Computed values

formula, case, theory, remark, zinc-67 quadrupolar coupling C_Q [MHz]
amorphous Ga-Zn-O with Ga:Zn = 1:5, "Zn atom (bonded to 5 O at 1.98 to 2.29 Å), melt-quench model no. 6, without defects", LAK on r2SCAN geometries, such values missed their lab check; a learned potential made the glass, 16.3